Simulation summary

1. Sc6WSb2 in P-62m: MACE-MPA-0 (machine-learned potential) (remark: without LO-TO splitting) highest zone-center phonon 215 cm⁻¹